First-principles data

With r2SCAN+rVV10 with HSE06 band edges, we obtain for P42/mnm CrO2(100) on Ia-3 Y2O3(110) (remark: this method failed a lab check: a barrier's change between two metals on one substrate) an electron barrier of 3.34 eV and a hole barrier of 2.34 eV.
Calculations on a film of tetragonal W2B (001) on cubic CaF2 (110) with r2SCAN+rVV10 with HSE06 band edges (remark: this method failed a lab check: a barrier's change between two metals on one substrate) yield an electron barrier of 3.21 eV and a hole barrier of 6.28 eV.
With r2SCAN+rVV10 with HSE06 band edges, we obtain for a film of tetragonal MoSi2 (101) on cubic Y2O3 (110) (remark: this method failed a lab check: a barrier's change between two metals on one substrate) an electron barrier of 1.80 eV and a hole barrier of 3.88 eV.
With r2SCAN with HSE06 band edges, we obtain for a film of Ni2In3 on diamond (110) (remark: this method failed its lab check) an electron barrier of 4.04 eV and a hole barrier of 1.26 eV.
With r2SCAN with HSE06 band edges, we obtain for Ti2Pd3 on Si(111) (remark: this method failed its lab check) an electron barrier of 0.47 eV and a hole barrier of 0.65 eV.
Calculations on a film of NaCl-type ThP (100) on t-ZrO2 (001) with r2SCAN+rVV10 with HSE06 band edges (remark: this method failed a lab check: a barrier's change between two metals on one substrate) yield an electron barrier of 0.83 eV and a hole barrier of 4.86 eV.
Calculations on ZrZn2 on AlGaN2(0001) with r2SCAN with HSE06 band edges (remark: this method failed its lab check) yield an electron barrier of 1.46 eV and a hole barrier of 2.73 eV.
With r2SCAN with HSE06 band edges, we obtain for Y3Si5 on Si(111), with segregated Ba (remark: this method failed its lab check) an electron barrier of 0.50 eV and a hole barrier of 0.62 eV.
Calculations on substitutional Bi on the Ge/Si site at the NiSi0.5Ge0.5(010)/Si0.5Ge0.5(001) interface (1.62×10¹⁴/cm²) with HSE06 (remark: an idealized interface; the same calculation in r2SCAN failed its lab check) yield an electron barrier of 0.52 eV and a hole barrier of 0.40 eV.
With r2SCAN+rVV10 with HSE06 band edges, we obtain for Rh(001) on Al2O3(11−20) (corundum structure) an electron barrier of 3.64 eV.
Calculations on Pnma ZrPtGe(100) on Fm-3m RbI(110) with r2SCAN+rVV10 with HSE06 band edges (remark: this method failed a lab check: a barrier's change between two metals on one substrate) yield an electron barrier of 0.81 eV and a hole barrier of 3.80 eV.
Calculations on Al on H-terminated diamond(001) with r2SCAN with HSE06 band edges (remark: this method failed its lab check) yield an electron barrier of 4.92 eV and a hole barrier of 0.38 eV.
Calculations on the single-layer TiS3/Pd (100) interface with r2SCAN+rVV10 with HSE06 band edges (remark: this method failed a lab check: a barrier's change between two contacts, against spectra) yield an electron barrier of 0.301 eV and a hole barrier of 0.815 eV.
With r²SCAN, we obtain for Ge impurity on the Ga site at the Pt(110)/β-Ga2O3(100) interface (1.89×10¹⁴/cm²) (remark: a lone dopant may differ; an idealized interface; this method failed its lab check on Si and Ge) an electron barrier of 0.44 eV and a hole barrier of 2.58 eV.
With r2SCAN+rVV10 with HSE06 band edges, we obtain for a film of trigonal Ag2F (10-10) on orthorhombic AlGaN2 (100) [wurtzite (11-20)] (remark: this method failed a lab check: a barrier's change between two metals on one substrate) an electron barrier of 2.82 eV and a hole barrier of 1.57 eV.
With r²SCAN, we obtain for Si in place of Ga at the interface of Pd(001) on GaN(0001) (1.42×10¹⁴ per cm²) (remark: the cell has a built-in field; a lone dopant may differ; an idealized interface; this method failed its lab check on Si and Ge) an electron barrier of 0.74 eV and a hole barrier of 1.61 eV.